| formula | space group | system | theory | remark | result |
|---|---|---|---|---|---|
| RuWO5 | Pmma | V_O⁰ (next to 2 Ru and 1 W), cell size N_atoms = 28 | r2SCAN | - | density of states within about 0.4 eV of the Fermi energy 0.201 states/eV per atom |
| Pt2Pd9Ag | P4/mmm | V_Pt⁰, cell size N_atoms = 24 | PBEsol | - | density of states within about 0.4 eV of the Fermi energy 1.471 states/eV per atom |
| MgLa2Sn9 | P4/mmm | - | r2SCAN | - | density of states within about 0.4 eV of the Fermi energy 0.467 states/eV per atom |
| Y2Pd3RhGe4 | C222 | Au_Pd (4-fold site), substituted fraction x = 1/9 | PBEsol | doubtful: it relaxed to a cell whose proportions differ from the given one's by over 8% | density of states within about 0.4 eV of the Fermi energy 0.495 states/eV per atom |
| Co3NiAs3S5 | R3 | V_As⁰, cell size N_atoms = 24 | r2SCAN | - | density of states within about 0.4 eV of the Fermi energy 0.300 states/eV per atom; spin polarization near E_F 55.14 %; total spin moment per cell 2.999 μB; max. atomic spin moment m_s 1.232 μB |
| Nb3VTe8 | - | Sb_Te (next to 2 Nb and 1 V) in a sheet, Sb doping level: 12.5% | r2SCAN+rVV10 | not the ground state | density of states within about 0.4 eV of the Fermi energy 0.524 states/eV per atom; spin polarization near E_F 19.04 %; total spin moment per cell 2.554 μB; max. atomic spin moment m_s 1.878 μB |
| Mg2FeGa3 | P6_3/mmc | - | r2SCAN | - | density of states within about 0.4 eV of the Fermi energy 0.353 states/eV per atom; spin polarization near E_F -30.38 %; max. atomic spin moment m_s 2.275 μB |
| TiNb3CN3 | Pm-3m | V_N⁰, cell size N_atoms = 32 | PBEsol | - | density of states within about 0.4 eV of the Fermi energy 0.452 states/eV per atom |
| Au3Ag2In3 | C2/m | - | optB88-vdW | - | density of states within about 0.4 eV of the Fermi energy 0.307 states/eV per atom |
| TaNiSi | Pnma | neutral Si-on-Ni antisite, 24-atom cell | r2SCAN-L | - | density of states within about 0.4 eV of the Fermi energy 0.427 states/eV per atom |
| SrAu2ZnGa | I-4m2 | Sr_i⁰, cell size N_atoms = 25 | HSE06 | - | density of states within about 0.4 eV of the Fermi energy 0.330 states/eV per atom |
| PtPd3In4 | R-3m | Pd_In⁰ (next to 7 Pd and 1 Pt), cell size N_atoms = 32 | PBEsol | - | density of states within about 0.4 eV of the Fermi energy 0.366 states/eV per atom |
| Ti2Pt2Pd | P4/mbm | H_i⁰, cell size N_atoms = 30 | PBEsol | - | density of states within about 0.4 eV of the Fermi energy 0.733 states/eV per atom |
| SrAg8Ga4 | C2/m | - | r2SCAN+SOC | - | density of states within about 0.4 eV of the Fermi energy 0.290 states/eV per atom |
| TiV3C2Ge2 | P3m1 | Ge_V⁰ (site 2 of 3), cell size N_atoms = 32 | HSE06 | - | density of states within about 0.4 eV of the Fermi energy 0.439 states/eV per atom |
| Mo3Re2S10 | Cm | - | rev-vdW-DF2 | - | density of states within about 0.4 eV of the Fermi energy 0.377 states/eV per atom |